First-principles data

Compound  Case  Method  Remark  Work function Φ [eV]
BiSbSe2Te  chlorine incorporated on the selenium sublattice (next to 1 Bi and 2 Sb) in a sheet, 1/8 substitution  RPBE+D3  doubtful  4.43